Computed values

Within HSE06, orthorhombic magnesium hydroxide fluoride (space group Pmn2_1, no. 31) is found to have a magnetic moment of 0.00 μB per atom. Within r2SCAN, cubic LuAg4In (space group F-43m, no. 216) is found to have a volume of 19.6 Å^3/atom. HoPd2Pb (space group Fm-3m) was studied in a learned potential, quasi-harmonic to first order, on a structure that the potential relaxed and DFT didn't, where its coefficient of linear thermal expansion parallel to c at 300 K (machine learning force field) equals 17.6 10⁻⁶/K. In the lab, Ag2HgS2 (P21/c) shows a density of 7.85 g/cm³ (imiterite). imiterite (Ag2HgS2) (space group P2_1/c, no. 14) was studied in r2SCAN, where its crystallographic density Dx equals 7.69 g/cm3 and its cohesive energy equals 2.59 eV/atom. Within r2SCAN, YPd2BeSi (space group I4mm) is found to have a calculated VBM–CBM gap of 0.00 eV. orthorhombic K3AsO4 (space group Pnma, no. 62) was studied in HSE06, where its calculated VBM–CBM gap equals 5.40 eV. Within r²SCAN+rVV10, orthorhombic Sr3In2Ge (space group Cmcm, no. 63) is found to have a volume of 33.1 Å^3/atom. Experiment gives NiSb (P63/mmc) a formation enthalpy of -66 kJ/mol (hexagonal, 298 K). Within r2SCAN, breithauptite (nickel monoantimonide) (space group P6_3/mmc, no. 194) is found to have a formation energy per atom of -0.26 eV/atom.